AuInSe2 [R3m]; PBE+D3(BJ); lowest optical phonon at the zone centre (negative if imaginary) 22.13 cm⁻¹
Ta3Sb [Pm-3n], Pb substituting for Sb, 1 in 8; PET-OMAD-S (machine-learned potential); substitution energy 1.5 eV